HSE06 gives a Ga dangling bond (backed by two As and one O) with added SH near the interface of Al2O3 on Ga-terminated GaAs(001) (0.7 Å inside GaAs from interface 1, the cation-terminated top GaAs (001) surface capped by Al2O3) (remark: one site in one model; the passivant also bonds to other atoms) a M_tot (spin) for charge state 0 of 0.00 μB.